{"compound": "Si(100)-(2×1) slab fully H-capped at the dimers, one H per dimer atom", "system": "etch step H2O2(g) → H2O (near the surface, with no covalent bond to it) + O (on the site's own Si and its neighbour Si), with the surface's Si-Si (the named bond) parted (the first reaction of H2O2 near the Si-Si dimer bond of (*O)(*Si)(*SiH)SiH; O inserted in one of its back bonds), surface unit cell of 1.18 nm²", "method": "RPBE//r2SCAN+rVV10", "remark": "not checked against measurements", "initial-state adsorption energy E_ads (negative values indicate binding) [eV]": 0.08, "reaction energy referenced to the separated reactants [eV]": -4.88}
{"compound": "α-cristobalite SiO2(101) with single silanols (one OH per surface Si) at 4.9 per nm²", "system": "reaction O-H* + P(NMe2)3 → O-P(NMe2)2* + HNMe2 (first ligand exchange), surface cell area 1.63 nm²", "method": "ωB97M-V//r2SCAN+rVV10", "remark": "not checked against measurements", "binding energy before reaction (negative if bound) [eV]": -0.92, "overall reaction energy, from separated reactants to separated products [eV]": -0.86, "reaction energy ΔE, separated reactants → separated products, at the most favorable site found [eV]": -1.00, "reaction energy from separated reactants to adsorbed products, before desorption [eV]": -1.05, "energy of desorption of the gaseous product [eV]": 0.18}